We ran r2SCAN+U on orthorhombic CrDyO3 and found that its bulk elastic modulus is 211 GPa.